Computed values

r²SCAN+U predicts that Co1 O5 Tc1 in C2/c has a conduction-band density-of-states effective mass of 1.5 m_0, a conduction band effective density of states Nc at room temperature of 4.4e+19 cm⁻³, a ΔE to next CB (same spin) of 0.18 eV, a hole effective mass of 0.98 m_0, a mdh* of 1.7 m_0 and a valence band effective density of states Nv at room temperature of 5.8e+19 cm⁻³.
DFT-r2SCAN predicts that Ba1 F1 H1 Se1 in Amm2 has a conduction-band density-of-states effective mass of 0.49 m_0, a conduction band effective density of states Nc at room temperature of 8.6e+18 cm⁻³, a CB1–CB2 separation of 1.08 eV, a hole effective mass of 0.89 m_0, a mdh* of 1.2 m_0 and a valence band effective density of states Nv at room temperature of 3.4e+19 cm⁻³.
r²SCAN+rVV10 predicts that C₁₁H₁₈O₄ in P-1 has a conduction-band density-of-states effective mass of 7.9 m_0, a conduction band effective density of states Nc at room temperature of 5.5e+20 cm⁻³, a CB1–CB2 separation of 0.11 eV, a hole effective mass of 13 m_0, a mdh* of 13 m_0 and a valence band effective density of states Nv at room temperature of 1.1e+21 cm⁻³.
DFT-r2SCAN gives copper(I) hexafluorophosphate in Fm-3m a conduction-band density-of-states effective mass of 0.57 m_0, a conduction band effective density of states Nc at room temperature of 1.1e+19 cm⁻³, a CB1–CB2 separation of 4.63 eV, a hole effective mass of 12 m_0, a mdh* of 31 m_0 and a valence band effective density of states Nv at room temperature of 4.3e+21 cm⁻³.
DFT-r2SCAN predicts that In1 K1 O6 Se2 in Pnma has a conduction-band density-of-states effective mass of 1.0 m_0, a conduction band effective density of states Nc at room temperature of 2.6e+19 cm⁻³, a CB1–CB2 separation of 0.00 eV, a hole effective mass of 3.6 m_0, a mdh* of 6.2 m_0 and a valence band effective density of states Nv at room temperature of 3.8e+20 cm⁻³.
r²SCAN+rVV10 predicts that C₅H₇N₃O₂S in P2₁/c has a conduction-band density-of-states effective mass of 6.1 m_0, a conduction band effective density of states Nc at room temperature of 3.8e+20 cm⁻³, a CB1–CB2 separation of 0.00 eV, a hole effective mass of 6.3 m_0, a mdh* of 4.6 m_0 and a valence band effective density of states Nv at room temperature of 2.5e+20 cm⁻³.
r²SCAN+U predicts that Sr2WMoO6 in P21/c has a conduction-band density-of-states effective mass of 4.3 m_0, a conduction band effective density of states Nc at room temperature of 2.2e+20 cm⁻³, a ΔE to next CB (same spin) of 0.02 eV, a hole effective mass of 2.4 m_0, a mdh* of 4.1 m_0 and a valence band effective density of states Nv at room temperature of 2.1e+20 cm⁻³.
r²SCAN+U predicts that Cs2CdFe3F12 in C2/m has a conduction-band density-of-states effective mass of 39 m_0, a conduction band effective density of states Nc at room temperature of 6.1e+21 cm⁻³, a ΔE to next CB (same spin) of 0.00 eV, an energy separation to the opposite-spin conduction band minimum of 0.01 eV, a hole effective mass of 29 m_0 and a mdh* of 13 m_0.
r²SCAN+rVV10 predicts that C₃H₈MgN₂O₆ in P2₁2₁2₁ has a conduction-band density-of-states effective mass of 10 m_0, a conduction band effective density of states Nc at room temperature of 8.3e+20 cm⁻³, a CB1–CB2 separation of 0.00 eV, a hole effective mass of 10 m_0, a mdh* of 13 m_0 and a valence band effective density of states Nv at room temperature of 1.2e+21 cm⁻³.
DFT-r2SCAN gives Li₂Sn(OH)₆·2H₂O in P2₁/c a conduction-band density-of-states effective mass of 0.52 m_0, a conduction band effective density of states Nc at room temperature of 9.3e+18 cm⁻³, a CB1–CB2 separation of 1.23 eV, a hole effective mass of 15 m_0, a mdh* of 15 m_0 and a valence band effective density of states Nv at room temperature of 1.5e+21 cm⁻³.
r²SCAN+U predicts that F6 Na2 Rb1 Ti1 in Pnnm has a conduction-band density-of-states effective mass of 14 m_0, a conduction band effective density of states Nc at room temperature of 1.3e+21 cm⁻³, a ΔE to next CB (same spin) of 0.00 eV, an energy separation to the opposite-spin conduction band minimum of 0.45 eV, a mdh* of 24 m_0 and a valence band effective density of states Nv at room temperature of 3e+21 cm⁻³.
r²SCAN+rVV10 gives F2 O6 S2 Tl1 in P-3 a conduction-band density-of-states effective mass of 14 m_0, a conduction band effective density of states Nc at room temperature of 1.3e+21 cm⁻³, a ΔE to next CB (same spin) of 4.70 eV, a hole effective mass of 12 m_0, a mdh* of 15 m_0 and a valence band effective density of states Nv at room temperature of 1.5e+21 cm⁻³.